Calculated properties

GaP [F-43m, no. 216], As substituting for Ga at the Ga core of a 90° Shockley partial, Burgers vector 1/6⟨112⟩, line along ⟨110⟩, glide plane (111), core structure: glide set, with the double-period reconstruction, one defect per 15.4 Å of line by r2SCAN => d_min(As–X) in bulk, X = any neighboring atom, charge state +1 2.44 Å, Löwdin charge of As in the bulk, charge state +1 0.32 e, m_Hirshfeld(As) in the bulk, q = +1 0.10 μB